## hafnium iridium boride HfIr₃B₄ (P3̄)
rev-vdW-DF2 results
N(E) within ~0.4 eV of EF: 0.255 states/eV per atom

## Ga₂AlN₂As (Pm)
r2SCAN results
unit cell dimension a: 5.961 Å
b-axis length: 3.437 Å
unit cell dimension c: 8.431 Å